Task: estimate the r²SCAN result for an In atom (bonded to 4 O; to 5 O without the defect; 3.41 Å from the defect) at an O vacancy holding two H (charge +2; as one H on metal and a hydroxyl; the missing O was bonded to 2 In, 1 Ga and 1 Zn; nearest metals Zn at 2.0 Å, Ga at 2.1 Å, In at 2.6 Å, In at 2.7 Å and Ga at 3.3 Å) in low-density amorphous structure of InGaZnO4 at 4.75 grams per cubic centimetre (remark: not checked against measurements; a learned potential made the glass; without the cell's charged background, about 0.2 eV higher per unit of positive charge; with the core hole its sign may differ).
Answer: ΔEB(In 1s, initial state) with respect to the pristine-film In average 0.30 eV and In 1s binding energy shift in the initial-state approximation, relative to the same atom without the defect 0.74 eV